Simulation summary

cubic FeCo2Ga (Fm-3m)
functional: DFT-HSE06
remark: without LO-TO splitting
highest Γ-point phonon frequency: 250 cm^-1

orthorhombic TaAu5 (Cmmm)
functional: DFT (LDA)
density of states within about 0.2 eV of the Fermi energy: 0.719 states/eV per atom